Computed values

- amorphous-phase GeSe, one N2 molecule, at one cell's bottleneck, in a ring of 8 Ge and 7 Se atoms, centred 2.31 Å from the nearest atom of the undisturbed glass, closest contact N to Ge 2.74 Å, at the transition state: r2SCAN+rVV10 (remark: a learned potential made the glass; bonds of the glass change; a lower path may be missing) Bader charge of the molecule -0.20 e, bond length in the molecule 1.121 Å, largest displacement of an atom of the glass 1.61 Å, strain energy of the glass 1.10 eV
- gaseous MgCl(NEtMe), name: chloro(ethylmethylamido)magnesium: ωB97M-V//ωB97X-D3(BJ) Mg 3s share of the extra electron's orbital in the relaxed anion 59 %, Cl 3p share of the extra electron's orbital in the relaxed anion 5 %, share of the extra electron's orbital in the relaxed anion that lies outside the free atoms' occupied shells 27 %, root-mean-square radius of the extra electron's orbital in the relaxed anion 2.4 Å
- formation of [VO(C2H4NO2)(H2O)3]⁺ from [VO(H2O)5]²⁺ and C2H4NO2⁻ with release of 2 H2O in aqueous solution, ligand, in any protonation state: glycinate: ωB97M-V/C-PCM//B3LYP-D4 with no outer waters (remark: the same calculation in ωB97M-V/SMD missed its lab check) log10 of the binding constant at 25 °C 26.5
- As vacancy with added Cl near the interface of Al2O3 on cation-terminated In0.5Ga0.5As(001), d = 2.0 Å into In0.5Ga0.5As, measured from interface 1 (Al2O3 on the upper, cation-terminated (001) face of In0.5Ga0.5As): r2SCAN (remark: one site in one model; not checked against measurements) binding energy (positive if bound) relative to a free Cl atom (charge +2 before and after) 4.82 eV
- reaction NiCl* → Ni* + Cl* on Ni/Si-terminated NiSi(010) (axes b < a < c): rev-vdW-DF2 (remark: this method missed its lab check; the saddle has no imaginary mode on a rigid slab; the saddle is mainly another motion than the bond's breaking) activation barrier from the adsorbed reactant 0.11 eV
- amorphous InGaO_x (In/Ga = 2/1), O atom (bonded to 3 In and 1 Ga; 3.74 Å from the defect) at an O vacancy holding one H (charge -1; as H on metal; the missing O was bonded to 2 In and 1 Ga; nearest metals Ga at 1.5 Å, In at 2.0 Å, In at 2.6 Å, In at 3.2 Å and Ga at 3.2 Å): LAK on r2SCAN geometries (remark: such values missed their lab check; a learned potential made the glass; it may ionize in a larger cell; metals trap two of the electrons, and in HSE06 such forms are almost never as stable as charge +1; the sign means little, as η is near 1) quadrupole coupling C_Q of ¹⁷O 2.26 MHz
- F-terminated m-HfO2(-111) (18.3 F nm⁻²), ligand transfer F* + SiF2Cl2 → Cl* + SiF3Cl, which hands Cl to a top Hf atom (originally bonded to 5 F and 3 O), cell area 1.31 nm²: RPBE//r2SCAN+rVV10 (remark: r2SCAN+rVV10 missed its lab check on barriers; the barrier may be largely the molecule's release from another site; the starting site has a lower form; the surface is metastable, as it has a lower form) activation barrier (from the adsorbed state) 1.21 eV, transition-state energy (relative to the separated reactants) 1.70 eV, reverse barrier (from the adsorbed products) 0.41 eV
- bare wurtzite ZnO(10-10), ordered monolayer of C6H6O (R-OH → RO* + H*, R = phenyl, H* on a surface anion), 2.39 molecules per nm², 2 per cell: BEEF-vdW on rev-vdW-DF2 geometries (remark: not checked against measurements) reaction energy per molecule (from the uncoated surface and the gas, negative if favourable) -1.73 eV
- Q³ α-cristobalite SiO2(101) surface (4.9 SiOH nm⁻²), band of the bend of OH bonded to Si (mixed with the Si-O stretch of OH bonded to Si; motion of the slab's own bonds; the 2nd highest in wavenumber of 3 such; one mode per cell) at the reacting site after the step Ge-O-H* + HfCl4 → Ge-O-HfCl3* + HCl (earlier: GeCl4 binds at O-H and loses Cl as HCl, then H2O replaces the grafted group's Cl with OH, releasing HCl (three times)), simulation cell of 1.6 nm²: r2SCAN+rVV10 (remark: not checked against measurements; the product may have lower forms) infrared intensity (per cell, field normal to the surface) 3.4 km/mol
- Al(CH3)2Cl* → Al(CH3)Cl* + CH3* over Al3Sc(111) terminated by Al and Sc, cyclopentadienyl precoverage 3.0 nm⁻², A = 2.03 nm²: harmonic transition-state theory on rev-vdW-DF2 (remark: this method missed its lab check on clean surfaces' barriers; the surface itself rearranges; may include a further rebuilding of the surface; may be too fast, as any rise to the separated fragments isn't counted) log10 of the forward rate constant in s⁻¹ (200 °C) 3.1, log10 of the forward rate constant in s⁻¹ (300 °C) 4.6, log10 of the forward rate constant in s⁻¹ (400 °C) 5.7
- clean h-La2O3(0001) surface, ordered monolayer of the amine C10H6F17N (R-NH2 → RNH2*, R = 1H,1H,2H,2H-perfluorodecyl), grafting density 2.49 molecules/nm², 1 per simulation cell: BEEF-vdW on rev-vdW-DF2 geometries (remark: this kind of calculation missed its lab check; such changes were mostly too negative) change in work function on coating (the step in the vacuum level, with no band bending) -0.58 eV
- reactant complex of the gas-phase protolysis MoO2(acac)2 + HCl → MoO2(acac)Cl + Hacac, singlet; Hacac: acetylacetone (enol), acac: acetylacetonate: ωB97X-D3(BJ) H-O distance (bond that the reaction forms) 2.84 Å, H-O Mayer bond order (bond that the reaction forms) 0.00
- WO2Cl2 (g) + 3 CH3CH(CH3)OH (g) = W (s) + 3 CH3C(CH3)O (g) + 2 HCl (g) + 2 H2O (g): CCSD(T) with measured sublimation enthalpies reaction enthalpy at 298 K 2.28 eV
- HBr/m-WO3(001) at a coverage of 1.8 HBr per nm², starting from the clean surface, cell area 1.08 nm²: r2SCAN+rVV10 (remark: from a provisional projection) mean H-O ICOHP (added H bonded to 1 O) -9.15 eV, mean H-O bond order ICOBI (added H bonded to 1 O) 0.74
- gas-phase dissociation Co(CO)2(NO)(SMe2)⁺ → Co(CO)(NO)(SMe2) + CO⁺: ωB97M-V//ωB97X-D3(BJ) (remark: not checked against measurements; spin-contaminated) dissociation energy at 0 K 8.60 eV
- Si (silicon), Se–Te complex (Se_Si–Te_Si), N↑ − N↓ equivalent to 1 μB at q = +1 and 0 μB at q = 0: HSE06 (remark: depends on the cell's size) mass-weighted displacement ΔQ between the charge states (+1/0) 0.68 amu^½ Å, largest displacement of an atom between the charge states (+1/0) 0.05 Å